Simulation summary

formula  symmetry  theory  net spin moment [μB/atom]
Al5GeP4  I-4  PBEsol  0.00